DFT results

We ran GGA-PBEsol on IrCo (space group C2/m) and found that its density of states within about 0.2 eV of the Fermi level is 1.277 states/eV per atom, its mean Fermi velocity is 3.570 10⁵ m/s, its spin polarisation near the Fermi level is -13.00 % and its largest spin moment on one atom is 0.944 μB.
We ran r²SCAN on the (110) surface of tetragonal Co2PdNi2 (space group I4mm) (5.3 Å film) and found that its density of states within about 0.2 eV of the Fermi level is 0.927 states/eV per atom, its spin polarisation near the Fermi level is -66.54 % and its largest spin moment on one atom is 2.177 μB.
We ran r²SCAN on the (001) surface of B1 yttrium monoarsenide (17.5 Å film) and found that its density of states within about 0.2 eV of the Fermi level is 0.053 states/eV per atom.
When a (110) surface slab of TaNbC2 (about 11 Å thick ({100} on the underlying cubic axes)) is calculated with PW91, the density of states within about 0.2 eV of the Fermi level is 0.343 states/eV per atom.